LaAlSe$_3$ (space group C2/m, no. 12); r2SCAN+rVV10; enthalpy of formation -1.64 eV per atom